Computed values

When Fe2Sr3O5 (space group Immm) (at 600 K) is calculated with r2SCAN+U, the median MFP of heat-carrying phonons is 9.2 nm, the median speed of heat-carrying phonons is 3.2 km s⁻¹ and the median heat-carrier lifetime is 2.4 ps.
When phenacite-type germanium(IV) nitride (at 600 K) is calculated with DFT (r2SCAN), the median MFP of heat-carrying phonons is 36 nm, the median speed of heat-carrying phonons is 3.6 km s⁻¹ and the median heat-carrier lifetime is 9.6 ps.
We ran r2SCAN+U on RuCoSr3O6 (space group C2/c) (at 600 K) and found that its median MFP of heat-carrying phonons is 9.0 nm, its median speed of heat-carrying phonons is 3.1 km s⁻¹ and its median heat-carrier lifetime is 2.5 ps.
When NaBrO3 (sodium bromate) (space group P213) (at 300 K) is calculated with DFT (r2SCAN), the median MFP of heat-carrying phonons is 11 nm, the median speed of heat-carrying phonons is 2.1 km s⁻¹ and the median heat-carrier lifetime is 4.9 ps.
We ran DFT (r2SCAN) on Cr4AlMnS8 (space group F-43m) (at 600 K) and found that its median MFP of heat-carrying phonons is 52 nm, its median speed of heat-carrying phonons is 3.2 km s⁻¹ and its median heat-carrier lifetime is 14 ps.
When K2ZrF6 (space group C2/c) (at 300 K) is calculated with DFT (r2SCAN), the median MFP of heat-carrying phonons is 3.6 nm, the median speed of heat-carrying phonons is 2.4 km s⁻¹ and the median heat-carrier lifetime is 1.7 ps.
When pilsenite (Bi4Te3) (at 300 K) is calculated with r2SCAN+rVV10 (remark: Its ground state's k-mesh showed a gap that its calculated bands lack, so these runs had an insulator's smearing and k-points, and their numbers may be far off), the median MFP of heat-carrying phonons is 19 nm, the median speed of heat-carrying phonons is 1.1 km s⁻¹ and the median heat-carrier lifetime is 16 ps.
We ran DFT (r2SCAN) on GaCdAsS (space group R3m) (at 300 K) and found that its median MFP of heat-carrying phonons is 110 nm, its median speed of heat-carrying phonons is 2.2 km s⁻¹ and its median heat-carrier lifetime is 56 ps.
When Al4BaS7 (space group Pmn21) (at 300 K) is calculated with DFT (r2SCAN), the median MFP of heat-carrying phonons is 2.6 nm, the median speed of heat-carrying phonons is 1.5 km s⁻¹ and the median heat-carrier lifetime is 2.1 ps.
When Cu3VTe3Se (space group R3m) (at 600 K) is calculated with DFT (r2SCAN), the median MFP of heat-carrying phonons is 43 nm, the median speed of heat-carrying phonons is 1.7 km s⁻¹ and the median heat-carrier lifetime is 22 ps.
We ran DFT (r2SCAN) on Ba2AlNbO6 (space group Fm-3m) (at 300 K) and found that its median MFP of heat-carrying phonons is 43 nm, its median speed of heat-carrying phonons is 3.6 km s⁻¹ and its median heat-carrier lifetime is 10 ps.
When HgMgS2 (space group Pna21) (at 300 K) is calculated with DFT (r2SCAN), the median MFP of heat-carrying phonons is 17 nm, the median speed of heat-carrying phonons is 1.5 km s⁻¹ and the median heat-carrier lifetime is 12 ps.